Si on In's site next to Zn on In's site in bixbyite In2O3 (Ia-3) (charge +1, spin 1/2, on the In site with 6 O at a mean 2.19 Å and the In site with 6 O at a mean 2.19 Å, about C1 symmetry, nucleus: Zn with 5 O at 2.03 to 2.21 Å, part of the defect, 4.54 Å from the atom with the most spin) was studied in HSE06 hybrid DFT (remark: a lower, rearranged state exists; the isotropic part lacks core polarization), where its ⁶⁷Zn A-tensor principal value closest to zero equals -0.45 MHz, its ⁶⁷Zn HFC tensor eigenvalue of intermediate magnitude equals -0.74 MHz and its ⁶⁷Zn A-tensor principal value (largest by magnitude) equals -0.81 MHz.